With r²SCAN+D4, we obtain for tetraarsenic tetrasulfide (As₄S₄) in C2/c a total magnetic moment per atom of 0.00 Bohr magnetons per atom.